Compound, System, Theory, Mean bond length from La to the ligand's carboxyl O [Å], Mean bond length from La to water [Å], Number of hydrogen bonds donated to the outer waters, Number of hydrogen bonds accepted from the outer waters
aqueous [La(C2H3O2)(H2O)8]²⁺, "tricapped trigonal prismatic, singlet, ligand bound by 1 carboxyl O; ligand, in any protonation state: acetate", B3LYP-D4/C-PCM with 12 explicit outer waters, 2.628, 2.673, 11, 5